Simulation summary

HfZrTa2Si2 (Cm) by PBEsol → softest optical mode frequency at q = 0 (negative if unstable) 108.3 cm-1, electron-phonon coupling parameter 0.366, conduction-electron mean free path at 300 K 5.593 nm
WMoNiAl (F4̄3m), fixed TaMoNiAl cell by r2SCAN → softest optical mode frequency at q = 0 (negative if unstable) 160.1 cm-1
fergusonite LuNbO₄ (C2/c), +2.4% [100] uniaxial strain by PBEsol → softest optical mode frequency at q = 0 (negative if unstable) 107.9 cm-1, ε∞ (isotropic average) 5.045, n_avg (long-wavelength limit, mean over directions) 2.246
ZrVO₄ (Pc) by PET-OMat-S (machine-learned potential) → softest optical mode frequency at q = 0 (negative if unstable) 133.9 cm-1